Computed values

compound, symmetry, system, functional, lattice constant a [Å], lattice constant c [Å], density [g/cm³], mean distance to the nearest neighbour [Å], shortest distance from Pt to its first shell of neighbours [Å], longest distance from Pt to its first shell of neighbours [Å], lab value
Pt2Si, I4/mmm, at 5 GPa, GGA-PBE, 3.941, 5.948, 15.04, 2.468, 2.468, 2.974, "Pt2Si (tetragonal, I4/mmm) at ambient pressure: a = 3.93, c = 5.91 Å; Pt2Si (α, ZrH2 type, I4/mmm) at ambient pressure: density 15.196 g/cm³ (at 34 at.% Si, X-ray density)"